With DFT-r2SCAN, we obtain for Sr3PbO4 [Pm-3m] a ΔEf of -2.6 eV atom⁻¹.
With WC, we obtain for Ba4AsSe3 [Pm-3m] a ΔEf of -1.7 eV atom⁻¹.
Calculations on MnNiSn [Cmcm] with DFT-HSE06 yield a ΔEf of -0.2 eV atom⁻¹.
Calculations on TaSiP [P4/nmm] with RPA@r²SCAN yield a ΔEf of -0.6 eV atom⁻¹.
Calculations on ZrNiSi2 [Pmn21] with BEEF-vdW yield a ΔEf of -0.6 eV atom⁻¹.
Calculations on CdAl2HfO6 [P-6m2] with mBEEF yield a ΔEf of -2.3 eV atom⁻¹.
With DFT (LDA), we obtain for Ru4NiAl5 [C2/m] (remark: doubtful: it includes the strain energy of another functional's geometry) a ΔEf of -0.7 eV atom⁻¹.
Calculations on InGaSe2 [P3m1] with PBEsol+D3(BJ) (remark: doubtful: it includes the strain energy of another functional's geometry) yield a ΔEf of -0.4 eV atom⁻¹.
With DFT-r2SCAN, we obtain for CsSnH [P2_1/m] a ΔEf of -0.3 eV atom⁻¹.
With MACE-MPA-0 (machine-learned potential), we obtain for Cd5Mg3S7Te [Cm] a ΔEf of -0.9 eV atom⁻¹.
Calculations on Ir5Ni2Ge4 [P3m1] with DFT-r2SCAN yield a ΔEf of -0.1 eV atom⁻¹.
Calculations on Pt2TaS6 [C2/m] with TM (remark: doubtful: it includes the strain energy of another functional's geometry) yield a ΔEf of -0.5 eV atom⁻¹.
Calculations on Hf2VS4Te2 [P3m1] with rev-vdW-DF2 yield a ΔEf of -1.2 eV atom⁻¹.
With SCAN+rVV10, we obtain for W2Se3Te [P-6m2] (remark: doubtful: it includes the strain energy of another functional's geometry) a ΔEf of -0.4 eV atom⁻¹.
With DFT-r2SCAN, we obtain for KNa2Ag3O6 [C2/m] a ΔEf of -0.8 eV atom⁻¹.
With DFT-HSE06, we obtain for FeGa2Al6 [P-62m] a ΔEf of 0.0 eV atom⁻¹.
With DFT-r2SCAN, we obtain for Fe2Co2Ni5Au3 [Cm] a ΔEf of 0.1 eV atom⁻¹.
Calculations on UReB4 [Cmmm] with SevenNet-l3i5 (machine-learned potential) yield a ΔEf of -0.5 eV atom⁻¹.
Calculations on VNiGe [P4/nmm] with RPA@r²SCAN yield a ΔEf of -0.3 eV atom⁻¹.
With DFT-r2SCAN, we obtain for AgGaSO [Pc] (ordered P1 structure with 50% unlike-atom pairs) a ΔEf of -1.0 eV atom⁻¹.
With DFT-HSE06, we obtain for WHfTe4 [Cm] (remark: doubtful: it includes the strain energy of another functional's geometry) a ΔEf of -0.4 eV atom⁻¹.
Calculations on BaAg2SiSe4 [I-42m] with DFT-r2SCAN yield a ΔEf of -0.9 eV atom⁻¹.
With r²SCAN+D3(BJ), we obtain for Te2Se [P6_3mc] (input structure in space group P63mc) a ΔEf of 0.0 eV atom⁻¹.
With MACE-MPA-0 (machine-learned potential), we obtain for Mn2CrIr2CuGa2 [P-4m2] a ΔEf of -0.2 eV atom⁻¹.